Simulation summary

formula & space group & theory & remark & ΔH_mix relative to BaCuO4 (P-1) and SrCuO4 (P-1) [meV atom⁻¹] \\
\hline
BaSrCu2O8 & P1 & SCAN & doubtful: it includes the strain energy of another functional's geometry & 8.406 \\